Calculated properties

With r²SCAN+rVV10, we obtain for CsTlCeBr6 (P-31c) a mean Bader charge (Cs) of 0.87 e, a mean Bader charge (Tl) of 0.72 e, a mean Bader charge (Ce) of 2.05 e and a mean Bader charge (Br) of -0.61 e.

Calculations on SnTe2 (P-3m1) with r²SCAN+rVV10 yield a mean interband ε2 from 800 to 2500 nm of 14.

With DFT-r2SCAN, we obtain for Ti3Rh4Al8 (Fm-3m) a magnetic moment of 0.00 μB per atom.

With DFT-r2SCAN, we obtain for Ru4Rh2Pt3 (C2/m) a formation energy of -0.01 eV per atom.